Computed values

TiSe [#187], cell parameters taken from ZrSe / r2SCAN / near-Fermi-level density of states (DOS, window half-width ≈ 0.2 eV): 0.267 states/eV per atom / average band velocity magnitude at E_F: 2.021 10⁵ m/s / polycrystalline shear modulus in the Voigt-Reuss-Hill approximation: 53.11 GPa / Hill-averaged Young's modulus: 120.1 GPa / C11: 110.9 GPa / C12: 22.33 GPa